Computed values

When the barium palladium tin selenide BaPd2SnSe4 [I-42m] is calculated with r2SCAN+rVV10, the ⟨q_Bader⟩(Ba) is 1.46 e, the ⟨q_Bader⟩(Pd) is 0.08 e, the ⟨q_Bader⟩(Sn) is 1.16 e and the ⟨q_Bader⟩(Se) is -0.70 e.
We ran DFT-r2SCAN on Ag2(NO3)Cl [Pnma] and found that its ⟨q_Bader⟩(Ag) is 0.71 e, its ⟨q_Bader⟩(N) is 0.88 e, its ⟨q_Bader⟩(Cl) is -0.58 e and its ⟨q_Bader⟩(O) is -0.57 e.
When C11H9Cl2NO6 [P-1] is calculated with r2SCAN+rVV10, the ⟨q_Bader⟩(C) is 0.49 e, the ⟨q_Bader⟩(H) is 0.41 e, the ⟨q_Bader⟩(O) is -1.21 e, the ⟨q_Bader⟩(N) is -1.36 e and the ⟨q_Bader⟩(Cl) is -0.22 e.
When C15H17N3OS [P-1] is calculated with r2SCAN+rVV10, the ⟨q_Bader⟩(C) is 0.21 e, the ⟨q_Bader⟩(H) is 0.04 e, the ⟨q_Bader⟩(O) is -1.16 e, the ⟨q_Bader⟩(N) is -0.96 e and the ⟨q_Bader⟩(S) is 0.27 e.
We ran r2SCAN+rVV10 on the sodium lithium lanthanum chloride Na2LiLaCl6 [R3] and found that its ⟨q_Bader⟩(Na) is 0.88 e, its ⟨q_Bader⟩(Li) is 0.92 e, its ⟨q_Bader⟩(La) is 2.12 e and its ⟨q_Bader⟩(Cl) is -0.80 e.
We ran r2SCAN+rVV10 on BiSnTe2 [Cmcm] and found that its ⟨q_Bader⟩(Bi) is 0.47 e, its ⟨q_Bader⟩(Sn) is 0.66 e and its ⟨q_Bader⟩(Te) is -0.57 e.
When Ca4AsNSe [I4mm] is calculated with DFT-r2SCAN, the ⟨q_Bader⟩(Ca) is 1.43 e, the ⟨q_Bader⟩(As) is -2.11 e, the ⟨q_Bader⟩(N) is -2.02 e and the ⟨q_Bader⟩(Se) is -1.58 e.
When PtAg6Au8 intermetallic [R-3] is calculated with DFT-r2SCAN, the ⟨q_Bader⟩(Pt) is -0.31 e, the ⟨q_Bader⟩(Ag) is 0.21 e and the ⟨q_Bader⟩(Au) is -0.12 e.
When Sc3Co2 intermetallic [P-3m1] is calculated with DFT-r2SCAN, the ⟨q_Bader⟩(Sc) is 1.31 e and the ⟨q_Bader⟩(Co) is -1.97 e.
When the bismuth aluminum sulfide Bi3AlS6 [Cmc2_1] is calculated with r2SCAN+rVV10, the ⟨q_Bader⟩(Bi) is 1.44 e, the ⟨q_Bader⟩(Al) is 2.34 e and the ⟨q_Bader⟩(S) is -1.11 e.
When Zr2Ni4Al3 intermetallic [Cmce] is calculated with DFT-r2SCAN, the ⟨q_Bader⟩(Zr) is 1.55 e, the ⟨q_Bader⟩(Ni) is -1.91 e and the ⟨q_Bader⟩(Al) is 1.51 e.
We ran DFT-r2SCAN on Ti2VGa3 intermetallic [Immm] and found that its ⟨q_Bader⟩(Ti) is 1.24 e, its ⟨q_Bader⟩(V) is 0.54 e and its ⟨q_Bader⟩(Ga) is -1.01 e.